Calculated properties

r²SCAN gives anti-CdI2-type Ti$_{2}$O (under uniaxial strain of -1% in the [1-100] direction) an average DOS within approximately ±0.2 eV of the Fermi level of 0.326 states/eV per atom, a mean Fermi velocity ⟨v$_{F}$⟩ of 4.207 10⁵ m/s, an elastic strain energy of 1.261 meV per atom and a uniaxial tensile stress (negative in compression) of -2.976 GPa.